crystal  theory  remark  migration barrier of interstitial C [eV]
bulk diffusion of C in Ru  r2SCAN meta-GGA  this method missed its lab check  1.46